DFT results

[r2SCAN+rVV10] rhombohedral bismuth(III) telluride [#166], rhodium atom occupying a bismuth lattice site: Bader charge of the Rh atom (defect charge 0) = 0.00 e
[r²SCAN] yttrium aluminum garnet (Y3Al5O12), rhodium atom occupying an yttrium lattice site: Bader charge of the Rh atom (defect charge +2) = 1.68 e, Bader charge of the Rh atom (defect charge +1) = 1.58 e, Bader charge of the Rh atom (defect charge 0) = 1.39 e, Bader charge of the Rh atom (defect charge -1) = 1.14 e, Bader charge of the Rh atom (defect charge -2) = 0.52 e